formula	space group	case	theory	result
orthorhombic ordered Ba0.25Ca5.75TiO8	Cmmm	-	r2SCANh	calculated energy band gap 4.6 eV
orthorhombic KSn3Te4 (potassium tin telluride)	Cmmm	(221) facet	GGA-PBEsol	γ_surf 0.2 J m-2